compound  space group  case  method  result
LuTe  Fm3̄m  in the unit cell of LuSe  r2SCAN+D4  density of states within about 0.2 eV of the Fermi energy 0.393 states/eV per atom; average electron speed at the Fermi level 10.35 10⁵ m/s
SrAl₄  I4/mmm  ε_[001] = +3%, uniaxial  PBE  min. optical phonon freq. at Γ (imag. as negative) 75.56 cm^-1
Pb₃Si  P4̄m2  -  r²SCAN  cell volume per atom 35.7 Å^3/atom
Be  P6₃/mmc  +0.8% biaxial strain parallel to (0001)  PBEsol  ε_zz (z normal to the (0001) plane) -0.037 %